First-principles data

diamond cubic Si in Fd-3m, interstitial Nb, charge +1, spin 1, about C3v symmetry, nucleus: Si with 4 Si at 2.34 to 2.46 Å and 1 Nb at 2.81 Å, 2.81 Å from the atom with the most spin, mean of 3 alike by HSE06 (remark: sensitive to the k-mesh; the isotropic part lacks core polarization) → ²⁹Si Fermi contact term 1.52 MHz, axial spin-dipolar term b of the ²⁹Si A-tensor (A∥ = a_iso + 2b) -2.35 MHz